At the r2SCAN+rVV10 level, the etch step *RuF2 + *F → RuF3(g) (the Ru is an adatom, and takes F from the terrace) on (110) RuAl with 4.0 F nm⁻² on its terrace (1.00 nm² slab cell) (remark: not checked against measurements; a higher saddle may lie on the way; a structure isn't fully relaxed; r2SCAN+rVV10's magnetism here may be an artefact; the open-shell product is less sure) shows an overall barrier (largest rise from any state to a later one, desorption included) of 5.42 eV.
According to r2SCAN on HSE06 geometries, substitutional Hf on the La site adjacent to a missing O atom in A-La$_{2}$O$_{3}$ (charge -2, spin 3/2, on the O site with 4 La at a mean 2.39 Å, about C3v symmetry, nucleus: O with 1 Hf at 2.02 Å and 3 La at 2.43 to 2.67 Å, 2.67 Å from the atom with the most spin, mean of 3 alike) (remark: the ground state is unsure) has a quadrupole coupling eQVzz/h of ¹⁷O of -1.39 MHz and a net spin on the atom (in its Voronoi cell) of 0.105 electrons.
According to r2SCAN+rVV10, the removal of one surface atom as CH2(g) on hydrogen-terminated diamond(100) (2×1), a single H on every dimer atom, after 4.0 HF per nm² have adsorbed (1.01 nm² slab cell) (remark: not checked against measurements; a rebuilt layer, which a real surface needn't reach; an upper bound) has a removal energy (at the easiest site found, with any ligands taken from the surface) of 6.00 eV.
According to r2SCAN+rVV10//rev-vdW-DF2, dissociation of adsorbed AlI into adsorbed Al and I on Al/Co-terminated CoAl(110) precovered with 6.6 O per nm² (slab cell with a surface area of 0.91 nm²) (remark: the same calculation in rev-vdW-DF2 missed its lab check on clean surfaces' barriers; the energy of spin polarization is rev-vdW-DF2's; any barrier to entering the layer is left out; the slab's lower magnetic state isn't used) has an energy of the transition state relative to the gas-phase reactant of -3.43 eV.
At the HSE06 ΔSCF on r2SCAN+rVV10 geometries level, a C atom (in C5H7O2; bonded to O and 2 C; one of 2 alike) of reacted acetylacetone (enol) (split into C5H7O2 (on Zn) and H (on O)) on wurtzite (B4) ZnO with a bare (10$\bar{1}$0) surface (adsorbed at a surface density of 0.75 × 10¹⁴ per cm²) (remark: other products may be lower; less sure, as electrons probably drifted into a level that the hole pulls down) shows a core-level C 1s binding energy (from the vacuum level of the adsorbate-free surface, calibrated to one measured line) of 292.29 eV.
At the r2SCAN ΔSCF level, an O atom (neighbours Zn at 2.02 Å (which has 4 O), In at 2.16 Å (5 O), In at 2.16 Å (6 O), In at 2.39 Å (7 O)) in a-In–Ga–Zn–O with cation ratio In:Ga:Zn = 4:1:1 (melt-quench model no. 6, without defects) (remark: not checked against measurements; a learned potential made the glass) shows a core-level O 1s binding-energy shift (relative to its element's mean in the defect-free film) of -0.26 eV.
According to binary-encounter-Bethe (BEB) theory on Hartree-Fock orbitals with an ωB97M-V threshold, gaseous AsMe2(NHMe) (name: dimethyl(methylamino)arsine) (remark: not checked against measurements) has a total electron-impact ionization cross section at 10 eV of 0.426 Å².
At the DD-r2SCAN level, substitutional F on the O site adjacent to substitutional Mg on the Al site in theta-Al$_{2}$O$_{3}$ (minimum-energy configuration at every charge state) (remark: not checked against measurements) shows a transition level above valence band (+1/0) of 1.29 eV, a pressure coefficient of the transition level's height above the valence band (+1/0) of -9 meV/GPa and a pressure coefficient of the transition level's depth below the conduction band (+1/0) of 54 meV/GPa.